Relaxed structures from a DFT study of these cases:
- a 2-atom Al cluster on β-Si3N4(10-10) with 4.5 NH2 and 4.5 NH per nm²
- a single Al adatom on β-Si3N4(10-10) with 4.5 NH2 and 4.5 NH per nm²
- a 3-atom Al cluster on β-Si3N4(10-10) with 4.5 NH2 and 4.5 NH per nm²
- a 4-atom Al cluster on β-Si3N4(10-10) with 4.5 NH2 and 4.5 NH per nm²
- a 5-atom Al cluster on β-Si3N4(10-10) with 4.5 NH2 and 4.5 NH per nm²
- a 6-atom Al cluster on β-Si3N4(10-10) with 4.5 NH2 and 4.5 NH per nm²

They can include metastable forms and reference structures, such as a clean host or a free molecule. Learned potentials proposed many of the starting structures, and made any amorphous part.

A slab (Al5H30N54Si36, net moment 1 μB), relaxed in rev-vdW-DF2 with the first 48 atoms held:
125
Lattice="11.5584 0 0 -1.5723 11.451 0 0 0 27.6" pbc="T T F"
H 10.956 0.417 2
H 8.768 2.326 2
H 6.58 4.234 2
H 4.391 6.142 2
H 2.203 8.051 2
H 0.014 9.96 2
H 4.838 0.961 3.159
H 2.649 2.87 3.159
H 0.461 4.778 3.159
H 9.831 6.686 3.159
H 7.642 8.595 3.159
H 5.454 10.504 3.159
Si 10.872 0.317 3.477
Si 8.683 2.225 3.477
Si 6.495 4.134 3.477
Si 4.306 6.042 3.477
Si 2.118 7.951 3.477
Si -0.071 9.859 3.477
N 5.232 0.477 3.956
N 9.247 0.663 3.975
N 3.044 2.386 3.956
N 7.058 2.571 3.975
N 0.855 4.294 3.956
N 4.87 4.48 3.975
N 10.225 6.203 3.956
N 2.681 6.388 3.975
N 8.037 8.111 3.956
N 0.493 8.297 3.975
N 5.848 10.02 3.956
N 9.863 10.205 3.975
N 0.355 1.511 4.179
N 9.725 3.42 4.179
N 7.536 5.328 4.179
N 5.348 7.237 4.179
N 3.159 9.145 4.179
N 0.971 11.054 4.179
Si 1.998 1.186 4.629
Si -0.19 3.095 4.629
Si 9.18 5.004 4.629
Si 6.991 6.912 4.629
Si 4.803 8.82 4.629
Si 2.614 10.729 4.629
Si 6.138 1.516 4.997
Si 3.95 3.425 4.997
Si 1.761 5.333 4.997
Si -0.427 7.242 4.997
Si 8.943 9.15 4.997
Si 6.754 11.059 4.997
N 7.251 0.593 5.953
N 5.068 2.508 5.954
N 2.885 4.423 5.959
N 0.691 6.328 5.962
N 10.059 8.236 5.96
N 7.867 10.143 5.956
N 2.1 1.265 6.362
N -0.085 3.176 6.366
N 9.304 5.093 6.369
N 7.119 7.004 6.37
N 4.93 8.924 6.369
N 2.728 10.821 6.364
Si 3.244 0.376 7.329
Si 1.054 2.271 7.332
Si 10.435 4.185 7.339
Si 8.265 6.108 7.33
Si 6.084 8.04 7.322
Si 3.875 9.938 7.326
Si 7.405 0.756 7.679
Si 5.203 2.644 7.685
Si 3.008 4.549 7.694
Si 0.821 6.475 7.697
Si 10.204 8.401 7.694
Si 8.027 10.315 7.688
N 6.853 2.337 8.144
N 9.046 0.448 8.153
N 4.671 4.241 8.17
N 2.478 6.15 8.171
N 0.288 8.064 8.176
N 9.663 9.986 8.159
N 4.162 1.447 8.3
N 1.969 3.349 8.299
N -0.219 5.268 8.328
N 9.16 7.185 8.331
N 6.991 9.096 8.319
N 4.794 10.999 8.302
N 0.178 1.268 8.45
N 7.375 5.084 8.442
N 5.185 7.008 8.426
N 2.994 8.913 8.44
N 0.799 10.812 8.441
N 9.548 3.184 8.463
Si 5.731 5.424 8.823
Si 3.539 7.33 8.832
Si 10.104 1.593 8.923
Si 7.902 3.485 8.894
Si 1.344 9.236 8.906
Si -0.837 11.138 8.929
H 9.45 6.786 9.224
H 7.23 8.739 9.242
H 3.994 1.426 9.314
H 1.981 3.178 9.315
H -0.027 4.947 9.282
H 4.706 10.898 9.311
N 10.026 1.287 10.625
N 7.607 3.278 10.593
N 5.56 5.33 10.626
N 3.448 7.109 10.63
N 1.32 8.936 10.625
N -0.896 10.818 10.629
H 7.046 2.496 10.935
H 6.108 4.487 10.915
H 2.508 7.501 10.897
H 6.083 6.113 11.046
H 0.367 9.007 10.998
H 9.732 11.014 11.01
H 9.104 1.325 11.057
H 4.116 7.755 11.078
H 10.69 1.824 11.193
H 1.875 9.621 11.153
H -0.229 11.389 11.163
H 8.27 3.595 11.298
Al 3.728 5.313 11.494
Al 3.499 2.403 11.841
Al 1.45 3.947 11.923
Al 4.693 3.858 13.742
Al 2.619 5.323 13.887

A slab (Al6H30N54Si36), relaxed in r2SCAN+rVV10 with the first 48 atoms held:
126
Lattice="11.5584 0 0 -1.5723 11.451 0 0 0 27.6" pbc="T T F"
H 10.956 0.417 2
H 8.768 2.326 2
H 6.58 4.234 2
H 4.391 6.142 2
H 2.203 8.051 2
H 0.014 9.96 2
H 4.838 0.961 3.159
H 2.649 2.87 3.159
H 0.461 4.778 3.159
H 9.831 6.686 3.159
H 7.642 8.595 3.159
H 5.454 10.504 3.159
Si 10.872 0.317 3.477
Si 8.683 2.225 3.477
Si 6.495 4.134 3.477
Si 4.306 6.042 3.477
Si 2.118 7.951 3.477
Si -0.071 9.859 3.477
N 5.232 0.477 3.956
N 9.247 0.663 3.975
N 3.044 2.386 3.956
N 7.058 2.571 3.975
N 0.855 4.294 3.956
N 4.87 4.48 3.975
N 10.225 6.203 3.956
N 2.681 6.388 3.975
N 8.037 8.111 3.956
N 0.493 8.297 3.975
N 5.848 10.02 3.956
N 9.863 10.205 3.975
N 0.355 1.511 4.179
N 9.725 3.42 4.179
N 7.536 5.328 4.179
N 5.348 7.237 4.179
N 3.159 9.145 4.179
N 0.971 11.054 4.179
Si 1.998 1.186 4.629
Si -0.19 3.095 4.629
Si 9.18 5.004 4.629
Si 6.991 6.912 4.629
Si 4.803 8.82 4.629
Si 2.614 10.729 4.629
Si 6.138 1.516 4.997
Si 3.95 3.425 4.997
Si 1.761 5.333 4.997
Si -0.427 7.242 4.997
Si 8.943 9.15 4.997
Si 6.754 11.059 4.997
N 7.254 0.601 5.949
N 5.065 2.504 5.946
N 2.881 4.411 5.948
N 0.698 6.331 5.946
N 10.063 8.231 5.94
N 7.873 10.147 5.94
N 2.107 1.287 6.367
N -0.09 3.183 6.359
N 9.28 5.096 6.352
N 7.099 7.001 6.353
N 4.907 8.909 6.356
N 2.723 10.827 6.367
Si 3.255 0.397 7.319
Si 1.069 2.315 7.319
Si 10.426 4.213 7.308
Si 8.239 6.109 7.313
Si 6.06 8.016 7.307
Si 3.886 9.941 7.312
Si 7.393 0.751 7.675
Si 5.213 2.662 7.667
Si 3.022 4.562 7.673
Si 0.824 6.465 7.675
Si 10.193 8.371 7.659
Si 7.997 10.28 7.664
N 9.051 0.436 8.129
N 6.851 2.337 8.14
N 4.67 4.241 8.138
N 2.486 6.158 8.125
N 0.294 8.077 8.129
N 9.664 9.972 8.088
N 4.174 1.456 8.282
N 1.977 3.372 8.297
N -0.214 5.268 8.266
N 9.164 7.175 8.272
N 6.968 9.081 8.262
N 4.795 10.994 8.295
N 0.174 1.285 8.424
N 9.527 3.192 8.399
N 7.346 5.093 8.405
N 5.164 6.995 8.399
N 2.981 8.914 8.403
N 0.78 10.83 8.44
Si 10.086 1.625 8.809
Si 3.532 7.333 8.806
Si 1.345 9.242 8.807
Si -0.881 11.144 8.799
Si 7.887 3.517 8.861
Si 5.708 5.418 8.863
H 4.131 1.324 9.282
H 1.696 3.473 9.269
H -0.339 5.266 9.283
H 9.131 7.059 9.283
H 6.981 8.962 9.28
H 4.956 10.713 9.261
N -1.215 10.906 10.546
N 9.973 1.425 10.593
N 7.799 3.236 10.563
N 5.44 5.3 10.563
N 3.324 7.184 10.584
N 1.359 9.021 10.599
H 3.854 6.333 10.841
H -1.161 9.917 10.812
H 9.103 1.926 10.856
H 10.721 1.967 11.04
H 6.959 2.841 10.956
H 5.27 4.394 10.971
H 3.849 7.939 11.046
H 2.139 9.551 10.994
H 0.529 9.361 11.072
H 8.186 3.941 11.183
H 6.044 5.848 11.168
Al 8.303 10.989 11.222
H -0.625 11.44 11.183
Al 1.431 7.032 11.253
Al 0.433 4.88 12.022
Al 10.467 6.819 12.044
Al 6.248 9.785 11.99
Al 8.364 8.511 12.087

A slab (Al6H30N54Si36), relaxed in r2SCAN+rVV10 with the first 48 atoms held:
126
Lattice="11.5584 0 0 -1.5723 11.451 0 0 0 27.6" pbc="T T F"
H 10.956 0.417 2
H 8.768 2.326 2
H 6.58 4.234 2
H 4.391 6.142 2
H 2.203 8.051 2
H 0.014 9.96 2
H 4.838 0.961 3.159
H 2.649 2.87 3.159
H 0.461 4.778 3.159
H 9.831 6.686 3.159
H 7.642 8.595 3.159
H 5.454 10.504 3.159
Si 10.872 0.317 3.477
Si 8.683 2.225 3.477
Si 6.495 4.134 3.477
Si 4.306 6.042 3.477
Si 2.118 7.951 3.477
Si -0.071 9.859 3.477
N 5.232 0.477 3.956
N 9.247 0.663 3.975
N 3.044 2.386 3.956
N 7.058 2.571 3.975
N 0.855 4.294 3.956
N 4.87 4.48 3.975
N 10.225 6.203 3.956
N 2.681 6.388 3.975
N 8.037 8.111 3.956
N 0.493 8.297 3.975
N 5.848 10.02 3.956
N 9.863 10.205 3.975
N 0.355 1.511 4.179
N 9.725 3.42 4.179
N 7.536 5.328 4.179
N 5.348 7.237 4.179
N 3.159 9.145 4.179
N 0.971 11.054 4.179
Si 1.998 1.186 4.629
Si -0.19 3.095 4.629
Si 9.18 5.004 4.629
Si 6.991 6.912 4.629
Si 4.803 8.82 4.629
Si 2.614 10.729 4.629
Si 6.138 1.516 4.997
Si 3.95 3.425 4.997
Si 1.761 5.333 4.997
Si -0.427 7.242 4.997
Si 8.943 9.15 4.997
Si 6.754 11.059 4.997
N 7.255 0.601 5.949
N 5.064 2.505 5.947
N 2.876 4.408 5.943
N 0.691 6.326 5.942
N 10.066 8.241 5.947
N 7.874 10.147 5.951
N 2.116 1.29 6.359
N -0.087 3.18 6.354
N 9.276 5.08 6.352
N 7.097 6.993 6.357
N 4.926 8.912 6.358
N 2.737 10.827 6.361
Si 3.269 0.403 7.302
Si 1.061 2.299 7.31
Si 10.415 4.184 7.308
Si 8.226 6.081 7.313
Si 6.05 7.996 7.318
Si 3.883 9.924 7.309
Si 7.391 0.761 7.676
Si 5.215 2.673 7.67
Si 3.013 4.557 7.666
Si 0.817 6.45 7.665
Si 10.182 8.358 7.672
Si 7.992 10.285 7.677
N 6.85 2.344 8.138
N 4.655 4.25 8.132
N 2.462 6.138 8.121
N 0.282 8.049 8.142
N 9.03 0.419 8.154
N 9.646 9.953 8.153
N 4.176 1.46 8.278
N 1.97 3.358 8.29
N -0.229 5.26 8.265
N 9.142 7.162 8.269
N 6.962 9.073 8.298
N 4.786 10.993 8.289
N 0.171 1.261 8.395
N 9.539 3.163 8.398
N 7.346 5.074 8.415
N 5.156 6.984 8.411
N 2.984 8.889 8.391
N 0.793 10.816 8.389
Si 3.514 7.292 8.847
Si 1.345 9.232 8.772
Si -0.852 11.138 8.787
Si 10.087 1.592 8.864
Si 7.91 3.496 8.892
Si 5.713 5.398 8.881
H 7.175 8.733 9.226
H 4.956 10.689 9.237
H 4.112 1.353 9.279
H 1.682 3.453 9.257
H -0.35 5.202 9.276
H 9.234 6.946 9.259
N 3.235 7.106 10.536
N 10.078 1.306 10.577
N 7.872 3.19 10.582
N 5.637 5.103 10.571
N 1.193 9.133 10.564
N -0.936 10.925 10.584
H 1.722 8.285 10.842
H 9.692 11.317 10.842
H 2.741 6.291 10.891
H 1.288 0.131 11.018
H 9.14 1.406 10.956
H 6.961 3.366 10.989
H 4.735 5.106 11.023
H 1.737 9.889 10.982
H 10.646 1.989 11.079
H 8.556 3.722 11.116
H 6.316 5.573 11.159
H 3.899 7.431 11.225
Al -0.592 9.152 11.429
Al 9.701 6.964 11.917
Al 0.108 5.14 11.952
Al 1.433 6.57 13.774
Al -0.48 8.393 13.877
Al 10.435 5.986 14.108

A slab (Al6H30N54Si36), relaxed in r2SCAN+rVV10 with the first 48 atoms held:
126
Lattice="11.5584 0 0 -1.5723 11.451 0 0 0 27.6" pbc="T T F"
H 10.956 0.417 2
H 8.768 2.326 2
H 6.58 4.234 2
H 4.391 6.142 2
H 2.203 8.051 2
H 0.014 9.96 2
H 4.838 0.961 3.159
H 2.649 2.87 3.159
H 0.461 4.778 3.159
H 9.831 6.686 3.159
H 7.642 8.595 3.159
H 5.454 10.504 3.159
Si 10.872 0.317 3.477
Si 8.683 2.225 3.477
Si 6.495 4.134 3.477
Si 4.306 6.042 3.477
Si 2.118 7.951 3.477
Si -0.071 9.859 3.477
N 5.232 0.477 3.956
N 9.247 0.663 3.975
N 3.044 2.386 3.956
N 7.058 2.571 3.975
N 0.855 4.294 3.956
N 4.87 4.48 3.975
N 10.225 6.203 3.956
N 2.681 6.388 3.975
N 8.037 8.111 3.956
N 0.493 8.297 3.975
N 5.848 10.02 3.956
N 9.863 10.205 3.975
N 0.355 1.511 4.179
N 9.725 3.42 4.179
N 7.536 5.328 4.179
N 5.348 7.237 4.179
N 3.159 9.145 4.179
N 0.971 11.054 4.179
Si 1.998 1.186 4.629
Si -0.19 3.095 4.629
Si 9.18 5.004 4.629
Si 6.991 6.912 4.629
Si 4.803 8.82 4.629
Si 2.614 10.729 4.629
Si 6.138 1.516 4.997
Si 3.95 3.425 4.997
Si 1.761 5.333 4.997
Si -0.427 7.242 4.997
Si 8.943 9.15 4.997
Si 6.754 11.059 4.997
N 7.252 0.601 5.947
N 5.062 2.502 5.942
N 2.879 4.416 5.941
N 0.694 6.331 5.947
N 7.87 10.145 5.95
N 10.061 8.237 5.952
N 2.112 1.274 6.354
N -0.092 3.168 6.351
N 9.286 5.082 6.357
N 7.113 6.998 6.36
N 4.929 8.909 6.361
N 2.741 10.827 6.359
Si 3.251 0.383 7.307
Si 1.046 2.271 7.307
Si 10.416 4.168 7.312
Si 8.239 6.083 7.319
Si 6.066 8.005 7.312
Si 3.886 9.935 7.304
Si 7.396 0.758 7.673
Si 5.205 2.65 7.662
Si 3.004 4.54 7.663
Si 0.809 6.445 7.673
Si 10.181 8.372 7.679
Si 8.003 10.296 7.677
N 9.028 0.424 8.144
N 6.84 2.338 8.136
N 4.648 4.228 8.121
N 2.468 6.133 8.137
N 0.275 8.041 8.15
N 9.642 9.956 8.157
N 4.169 1.443 8.275
N 1.963 3.344 8.263
N -0.228 5.246 8.27
N 9.143 7.164 8.301
N 6.962 9.08 8.305
N 4.79 10.99 8.297
N 0.166 1.247 8.392
N 9.532 3.155 8.403
N 7.342 5.071 8.412
N 5.167 6.973 8.398
N 2.981 8.893 8.379
N 0.789 10.797 8.389
Si 5.701 5.378 8.848
Si 3.524 7.312 8.779
Si 1.339 9.222 8.789
Si 10.094 1.579 8.887
Si 7.905 3.486 8.879
Si -0.855 11.129 8.863
H 9.367 6.822 9.229
H 7.263 8.68 9.184
H 5.073 10.606 9.187
H 4.153 1.288 9.272
H 1.819 3.317 9.27
H -0.14 5.035 9.264
N 5.432 5.181 10.54
N 10.056 1.278 10.577
N 7.845 3.2 10.572
N 3.353 7.215 10.571
N 1.277 9.016 10.574
N -0.861 10.85 10.573
H 4.882 4.407 10.889
H 3.886 6.377 10.856
H 0.353 9.392 10.859
H 9.14 1.448 10.978
H 6.947 3.261 11.027
H 3.883 7.98 10.988
H 1.943 9.66 11.006
H 9.761 10.938 10.959
H 1.283 0.065 11.087
H 10.726 1.821 11.116
H 8.542 3.679 11.133
H 6.091 5.503 11.233
Al 1.538 7.223 11.463
Al 1.648 4.241 11.774
Al -0.489 5.622 11.922
Al 2.732 6.037 13.769
Al 0.429 7.065 13.858
Al 1.04 4.143 14.264

A slab (Al6H30N54Si36), relaxed in r2SCAN+rVV10 with the first 48 atoms held:
126
Lattice="11.5584 0 0 -1.5723 11.451 0 0 0 27.6" pbc="T T F"
H 10.956 0.417 2
H 8.768 2.326 2
H 6.58 4.234 2
H 4.391 6.142 2
H 2.203 8.051 2
H 0.014 9.96 2
H 4.838 0.961 3.159
H 2.649 2.87 3.159
H 0.461 4.778 3.159
H 9.831 6.686 3.159
H 7.642 8.595 3.159
H 5.454 10.504 3.159
Si 10.872 0.317 3.477
Si 8.683 2.225 3.477
Si 6.495 4.134 3.477
Si 4.306 6.042 3.477
Si 2.118 7.951 3.477
Si -0.071 9.859 3.477
N 5.232 0.477 3.956
N 9.247 0.663 3.975
N 3.044 2.386 3.956
N 7.058 2.571 3.975
N 0.855 4.294 3.956
N 4.87 4.48 3.975
N 10.225 6.203 3.956
N 2.681 6.388 3.975
N 8.037 8.111 3.956
N 0.493 8.297 3.975
N 5.848 10.02 3.956
N 9.863 10.205 3.975
N 0.355 1.511 4.179
N 9.725 3.42 4.179
N 7.536 5.328 4.179
N 5.348 7.237 4.179
N 3.159 9.145 4.179
N 0.971 11.054 4.179
Si 1.998 1.186 4.629
Si -0.19 3.095 4.629
Si 9.18 5.004 4.629
Si 6.991 6.912 4.629
Si 4.803 8.82 4.629
Si 2.614 10.729 4.629
Si 6.138 1.516 4.997
Si 3.95 3.425 4.997
Si 1.761 5.333 4.997
Si -0.427 7.242 4.997
Si 8.943 9.15 4.997
Si 6.754 11.059 4.997
N 7.246 0.59 5.943
N 0.693 6.327 5.944
N 10.067 8.243 5.948
N 7.877 10.144 5.948
N 5.065 2.513 5.953
N 2.889 4.418 5.956
N -0.082 3.193 6.349
N 9.28 5.083 6.347
N 2.115 1.287 6.361
N 7.089 6.991 6.352
N 4.9 8.909 6.359
N 2.724 10.816 6.363
Si 3.248 0.38 7.312
Si 1.051 2.294 7.309
Si 10.412 4.178 7.305
Si 8.239 6.093 7.293
Si 6.049 8.016 7.3
Si 3.856 9.914 7.323
Si 7.383 0.726 7.667
Si 5.205 2.652 7.679
Si 3.013 4.557 7.687
Si 0.813 6.442 7.669
Si 10.175 8.376 7.673
Si 8.004 10.283 7.678
N 9.022 0.408 8.134
N 6.843 2.312 8.119
N 2.459 6.14 8.139
N 4.667 4.24 8.202
N 0.26 8.03 8.158
N 9.649 9.962 8.186
N 4.163 1.446 8.282
N 1.974 3.35 8.287
N -0.228 5.242 8.264
N 9.143 7.164 8.253
N 6.965 9.074 8.27
N 4.77 10.976 8.298
N 0.14 1.273 8.37
N 9.523 3.165 8.399
N 7.355 5.068 8.386
N 5.145 6.996 8.384
N 2.955 8.888 8.428
N 0.78 10.797 8.402
Si 7.884 3.48 8.845
Si 5.736 5.445 8.823
Si 1.316 9.215 8.822
Si 10.058 1.583 8.865
Si 3.507 7.297 8.868
Si -0.86 11.169 8.851
H 7.088 8.792 9.245
H 4.961 10.66 9.242
H 4.177 1.263 9.274
H 1.719 3.402 9.266
H -0.438 5.267 9.259
H 9.097 7.037 9.263
N 9.886 1.337 10.54
N 7.571 3.296 10.542
N 5.845 5.481 10.629
N 3.41 7.018 10.555
N 1.03 8.991 10.609
N -0.814 11.059 10.595
H 7.445 2.331 10.818
H 9.274 0.635 10.934
H 6.225 4.558 10.912
H 0.432 9.809 10.884
H 1.24 0.417 10.984
H 4.905 5.647 11.002
H 2.577 6.596 10.964
H 9.815 11.087 11.004
H 8.29 3.689 11.146
Al -0.118 7.413 11.134
H 1.9 9.002 11.136
H 10.279 1.955 11.236
H 3.917 7.612 11.205
Al 7.042 6.916 11.344
Al 8.982 8.556 11.836
Al 6.55 9.381 11.895
Al 0.334 5.001 11.967
Al 9.505 5.99 12.111

A slab (Al6H30N54Si36), relaxed in r2SCAN+rVV10 with the first 48 atoms held:
126
Lattice="11.5584 0 0 -1.5723 11.451 0 0 0 27.6" pbc="T T F"
H 10.956 0.417 2
H 8.768 2.326 2
H 6.58 4.234 2
H 4.391 6.142 2
H 2.203 8.051 2
H 0.014 9.96 2
H 4.838 0.961 3.159
H 2.649 2.87 3.159
H 0.461 4.778 3.159
H 9.831 6.686 3.159
H 7.642 8.595 3.159
H 5.454 10.504 3.159
Si 10.872 0.317 3.477
Si 8.683 2.225 3.477
Si 6.495 4.134 3.477
Si 4.306 6.042 3.477
Si 2.118 7.951 3.477
Si -0.071 9.859 3.477
N 5.232 0.477 3.956
N 9.247 0.663 3.975
N 3.044 2.386 3.956
N 7.058 2.571 3.975
N 0.855 4.294 3.956
N 4.87 4.48 3.975
N 10.225 6.203 3.956
N 2.681 6.388 3.975
N 8.037 8.111 3.956
N 0.493 8.297 3.975
N 5.848 10.02 3.956
N 9.863 10.205 3.975
N 0.355 1.511 4.179
N 9.725 3.42 4.179
N 7.536 5.328 4.179
N 5.348 7.237 4.179
N 3.159 9.145 4.179
N 0.971 11.054 4.179
Si 1.998 1.186 4.629
Si -0.19 3.095 4.629
Si 9.18 5.004 4.629
Si 6.991 6.912 4.629
Si 4.803 8.82 4.629
Si 2.614 10.729 4.629
Si 6.138 1.516 4.997
Si 3.95 3.425 4.997
Si 1.761 5.333 4.997
Si -0.427 7.242 4.997
Si 8.943 9.15 4.997
Si 6.754 11.059 4.997
N 5.066 2.509 5.943
N 2.875 4.413 5.947
N 0.68 6.318 5.935
N 10.048 8.227 5.935
N 7.87 10.138 5.94
N 7.254 0.597 5.953
N 2.117 1.265 6.358
N -0.06 3.182 6.358
N 9.308 5.1 6.357
N 7.114 7.009 6.355
N 4.922 8.926 6.369
N 2.737 10.824 6.364
Si 3.24 0.356 7.325
Si 1.073 2.272 7.309
Si 10.45 4.201 7.299
Si 8.242 6.1 7.305
Si 6.039 7.981 7.31
Si 3.823 9.888 7.321
Si 7.39 0.756 7.677
Si 5.184 2.649 7.67
Si 3.009 4.563 7.675
Si 0.826 6.473 7.656
Si 10.193 8.369 7.651
Si 8.02 10.275 7.656
N 9.046 0.413 8.11
N 6.845 2.336 8.106
N 2.456 6.143 8.119
N 0.264 8.049 8.085
N 9.645 9.945 8.129
N 4.646 4.227 8.152
N 4.197 1.402 8.277
N 1.973 3.341 8.3
N -0.217 5.265 8.299
N 9.137 7.179 8.282
N 6.93 9.101 8.281
N 0.176 1.238 8.388
N 9.547 3.158 8.363
N 7.348 5.07 8.372
N 5.153 6.965 8.381
N 2.946 8.864 8.387
N 0.775 10.777 8.398
N 4.829 10.92 8.394
H 5.586 10.223 8.606
Si 10.1 1.589 8.79
Si 7.91 3.502 8.787
Si 5.708 5.395 8.872
Si 3.517 7.288 8.888
Si 1.312 9.184 8.875
Si -0.855 11.104 8.858
H 2.21 2.991 9.22
H 0.108 4.853 9.163
H 9.324 6.858 9.222
H 4.224 1.22 9.29
H 7.008 8.882 9.272
N 7.875 3.275 10.544
N 1.13 8.775 10.514
Al 4.598 11.178 10.456
N 9.936 1.481 10.571
N 5.716 5.102 10.566
N 3.472 6.927 10.554
N -1.123 10.957 10.558
H 0.241 8.436 10.845
H 10.501 0.659 10.856
H 6.952 3.607 10.87
H 10.083 10.07 10.889
H 10.419 2.272 11
H 8.546 3.893 11
H 4.787 5.107 10.975
H 2.558 7.082 10.964
H 6.272 5.754 11.111
H 4.138 7.45 11.123
H 1.635 9.285 11.239
H -0.367 11.256 11.17
Al 8.044 1.358 11.271
Al 4.232 0.284 12.024
Al 6.212 10.317 12.26
Al 3.884 9.641 12.854
Al 6.281 1.346 13.06

A slab (Al6H30N54Si36), relaxed in r2SCAN+rVV10 with the first 48 atoms held:
126
Lattice="11.5584 0 0 -1.5723 11.451 0 0 0 27.6" pbc="T T F"
H 10.956 0.417 2
H 8.768 2.326 2
H 6.58 4.234 2
H 4.391 6.142 2
H 2.203 8.051 2
H 0.014 9.96 2
H 4.838 0.961 3.159
H 2.649 2.87 3.159
H 0.461 4.778 3.159
H 9.831 6.686 3.159
H 7.642 8.595 3.159
H 5.454 10.504 3.159
Si 10.872 0.317 3.477
Si 8.683 2.225 3.477
Si 6.495 4.134 3.477
Si 4.306 6.042 3.477
Si 2.118 7.951 3.477
Si -0.071 9.859 3.477
N 5.232 0.477 3.956
N 9.247 0.663 3.975
N 3.044 2.386 3.956
N 7.058 2.571 3.975
N 0.855 4.294 3.956
N 4.87 4.48 3.975
N 10.225 6.203 3.956
N 2.681 6.388 3.975
N 8.037 8.111 3.956
N 0.493 8.297 3.975
N 5.848 10.02 3.956
N 9.863 10.205 3.975
N 0.355 1.511 4.179
N 9.725 3.42 4.179
N 7.536 5.328 4.179
N 5.348 7.237 4.179
N 3.159 9.145 4.179
N 0.971 11.054 4.179
Si 1.998 1.186 4.629
Si -0.19 3.095 4.629
Si 9.18 5.004 4.629
Si 6.991 6.912 4.629
Si 4.803 8.82 4.629
Si 2.614 10.729 4.629
Si 6.138 1.516 4.997
Si 3.95 3.425 4.997
Si 1.761 5.333 4.997
Si -0.427 7.242 4.997
Si 8.943 9.15 4.997
Si 6.754 11.059 4.997
N 7.256 0.602 5.947
N 5.064 2.503 5.945
N 2.867 4.408 5.936
N 0.679 6.316 5.939
N 10.06 8.232 5.936
N 7.87 10.142 5.955
N 2.125 1.277 6.358
N -0.065 3.198 6.356
N 9.293 5.095 6.353
N 7.104 7.014 6.368
N 4.924 8.913 6.37
N 2.74 10.813 6.359
Si 3.262 0.369 7.311
Si 1.082 2.303 7.3
Si 10.432 4.2 7.305
Si 8.228 6.074 7.307
Si 6.016 7.98 7.328
Si 3.859 9.903 7.333
Si 10.22 8.374 7.648
Si 7.381 0.743 7.674
Si 5.201 2.659 7.671
Si 3.02 4.577 7.655
Si 0.83 6.469 7.656
Si 8.018 10.302 7.678
N 9.042 0.431 8.121
N 4.653 4.244 8.093
N 2.463 6.156 8.098
N 0.282 8.048 8.123
N 9.675 9.965 8.1
N 6.839 2.322 8.158
N 4.174 1.435 8.292
N 1.98 3.368 8.285
N -0.233 5.283 8.276
N 9.128 7.196 8.268
N 4.838 10.935 8.288
N 0.176 1.271 8.374
N 9.535 3.176 8.382
N 7.34 5.071 8.393
N 5.144 6.968 8.412
N 2.967 8.891 8.422
N 7.066 8.986 8.391
N 0.796 10.793 8.394
H 7.846 8.277 8.51
Si 10.099 1.61 8.794
Si -0.84 11.146 8.792
Si 7.892 3.501 8.872
Si 5.698 5.378 8.891
Si 3.508 7.294 8.893
Si 1.329 9.204 8.874
H 4.35 1.13 9.24
H 2.16 3.064 9.23
H -0.24 5.119 9.273
H 9.179 6.998 9.272
H 4.918 10.723 9.287
N 5.573 4.955 10.54
N 3.369 6.921 10.547
Al 6.924 9.14 10.453
N 10.012 1.444 10.572
N 7.888 3.24 10.58
N 1.057 9.007 10.553
N -1.061 11.086 10.551
H 9.102 1.881 10.841
H 4.619 5.046 10.874
H 2.444 6.857 10.944
H 0.472 8.26 10.901
H -0.626 10.231 10.915
H 1.032 0.389 10.999
H 10.719 2.037 11.006
H 6.942 3.253 10.951
H 8.385 3.969 11.091
H 6.143 5.519 11.176
H 3.988 7.401 11.202
H 1.741 9.287 11.242
Al 8.543 11.023 11.275
Al 8.07 7.236 11.879
Al 6.118 10.481 12.431
Al 5.858 7.999 12.92
Al 8.755 9.318 13.092
